DFT results

Formula & Space group & Theory & Result \\
\hline
AcAlMoO6 & P312 & r2SCAN shifted to the HSE06 gap & direct absorption edge (α = 1 μm⁻¹) 4.09 eV; calculated onset energy in excess of the band gap Eg 0.57 eV; direct absorption edge (α = 10 μm⁻¹) 4.33 eV; linear absorption coefficient (direct transitions, 589 nm) 0.00 per μm; limiting efficiency of a 0.5-micrometre-thick solar cell based on the direct absorption spectrum 0.1 % \\
Mn(AsF6)2 & I-42d & HSE06 hybrid DFT & largest magnitude of the magnetisation integrated over one Mn-centred atomic sphere 4.35 Bohr magnetons \\